Simulation summary

When Au7P10I (#162) is calculated with r2SCAN, the electron mass (in the ab plane) is 0.63 m_e and the electron mass (along c) is 0.26 m_e. We ran r²SCAN+U on LiMoSiO4 (#63) and found that its electron mass (along c) is 0.77 m_e, its electron mass (along a) is 1.9 m_e and its electron mass (along b) is 2.4 m_e. We ran r2SCAN on Eu2IrH5 (I4mm) and found that its electron mass (in the ab plane) is 1.1 m_e and its electron mass (along c) is 0.89 m_e. When C7H12INO (#2) is calculated with r²SCAN+rVV10, the electron mass (at 8° from [1−10]) is 3.3 m_e, the electron mass (at 23° from a) is 14 m_e and the electron mass (at 11° from the normal to the ab plane) is 27 m_e. When CaAuScS3 (#63) is calculated with r2SCAN, the electron mass (along a) is 0.70 m_e, the electron mass (along b) is 0.71 m_e and the electron mass (along c) is 0.76 m_e. When Hg6Ge2O7 (#12) is calculated with r2SCAN, the electron mass (along b) is 0.93 m_e, the electron mass (at 27° from the normal to the ab plane) is 1.2 m_e and the electron mass (at 5° from [10−1]) is 1.9 m_e. When Na2AgMnCl5 (#36) is calculated with r²SCAN+U, the electron mass (along c) is 0.44 m_e, the electron mass (along a) is 0.46 m_e and the electron mass (along b) is 0.48 m_e. When Cs2KTl3Br6 (#12) is calculated with r²SCAN+rVV10, the electron mass (along b) is 0.43 m_e, the electron mass (at 3° from the normal to the ab plane) is 0.93 m_e and the electron mass (at 3° from a) is 8.8 m_e. When Ag2Mg(SeO3)2 (#12) is calculated with r2SCAN, the electron mass (at 21° from [101]) is 0.50 m_e, the electron mass (at 6° from [10−1]) is 2.0 m_e and the electron mass (along b) is 2.9 m_e. We ran r2SCAN on MgPtSc2O6 (#148) and found that its electron mass (in the ab plane) is 8.1 m_e and its electron mass (along c) is 1.5 m_e. When Li2ScGaBr6 (#146) is calculated with r²SCAN+rVV10, the electron mass (in the ab plane) is 3.7 m_e and the electron mass (along c) is 3.2 m_e. We ran r²SCAN+U+rVV10 on Tl2CdMnCl6 (#148) and found that its electron mass (in the ab plane) is 0.54 m_e and its electron mass (along c) is 0.45 m_e.